Computed values

crystal  space group  method  C33 [GPa]  C44 [GPa]  νH
Hg4STe3  #115  DFT (PBEsol)  54.50  18.76  0.363